Cs6RaI8 (space group R-3); r²SCAN+rVV10; mean Bader charge (Cs): 0.82 e; mean Bader charge (Ra): 1.52 e; mean Bader charge (I): -0.80 e
Ca2BiAlO6 (space group P21/c); r²SCAN shifted to the HSE06 gap; onset of direct absorption at 1 per μm: 3.41 eV; calculated onset above band gap: 0.19 eV; onset of direct absorption at 10 per μm: 3.64 eV; direct absorption at 589 nm: 0.00 per μm; efficiency of an ideal solar cell 0.5 μm thick by direct absorption: 1.6 %
Mg2Pd5As (space group Pbam); r²SCAN; states at the Fermi level per eV per atom of its element (Pd 4d): 0.30; states at the Fermi level per eV per atom of its element (As 4s): 0.13; states at the Fermi level per eV per atom of its element (As 4p): 0.49
Ca8GaSn2 (space group C2/m); r²SCAN; states at Fermi level with spin-orbit coupling: 0.45 per eV per atom
AgPuF5 (space group C2/c); r²SCAN; electron mass (at 9° from [10−1]): 14 m_e; electron mass (along b): 30 m_e; electron mass (at 6° from [101]): 40 m_e
K2Ta3Cl9 (space group C2/m); HSE; calculated band gap: 1.88 eV
NaAlVF6 (space group P-31c); r²SCAN+U; largest spin moment within a sphere: 2.28 μB
MgRu2Sn (space group Fm-3m), 119Sn Mössbauer spectrum; r²SCAN; isomer shift against CaSnO3 or SnO2 (Sn): 1.20 mm/s; quadrupole splitting (Sn): 0.00 mm/s